First-principles data

formula, case, functional, remark, deuterium isotopic shift Δν in the harmonic approximation (D substituted for the defect H) [1/cm], H/D wavenumber ratio in the harmonic approximation on deuteration of the defect
diamond cubic elemental silicon, "Sn_{Si}-Hᵢ complex, charge -1, C3v symmetry, local vibrational mode: the highest of 2, mainly a stretch of Si-H", r²SCAN, "rough, as the stretch pulls hard on its neighbours", -395.6, 1.398